r²SCAN on r²SCAN+rVV10 geometries predicts that a surface Ti atom (bonded to 5 O, and to F of the adsorbate; 1.7 Å below the adsorbate-free surface's top heavy atom; Ti-O 1.75 to 2.14 Å, Ti-adsorbate F 2.03 Å) beside intact adsorbed MoF6 on hydroxylated anatase TiO2(001), with 4.7 terminal OH per nm² (coverage 0.78 per nm²) (remark: the real surface's full reconstruction is left out; at best metastable, as a reacted form is lower) has a Bader charge on Ti in the ground state of 2.32 e and a final-state Bader charge of Ti, including the core-hole charge of 2.13 e.

transition-state theory with Eckart tunneling on ωB97M-V//ωB97X-D3(BJ) predicts that the gas-phase protolysis Ni(CH2CHCH2)Cp + CH3CH2OH → Ni(CH3CH2O)Cp + CH3CHCH2 (remark: this method missed its lab check on rates; needs a change of spin, so may be far slower; another path, which needs no crossing of spins, may set the rate) has a log10 of the triplet-channel high-pressure limiting rate coefficient in cm³ molecule⁻¹ s⁻¹ at 100 °C of -21.8, a log10 of the triplet-channel high-pressure limiting rate coefficient in cm³ molecule⁻¹ s⁻¹ at 200 °C of -20.3, a log10 of the triplet-channel high-pressure limiting rate coefficient in cm³ molecule⁻¹ s⁻¹ at 300 °C of -19.2 and a log10 of the triplet-channel high-pressure limiting rate coefficient in cm³ molecule⁻¹ s⁻¹ at 400 °C of -18.4.